gas-phase abstraction Co(Me-amd)2 + H → Co(CH3NC(CH3)NCH2)(Me-amd) + H2, Me-amd: N,N'-dimethylacetamidinate | ωB97X-D3(BJ) (remark: spin-contaminated) | Hirshfeld charge on the Co in the first product: 0.28 e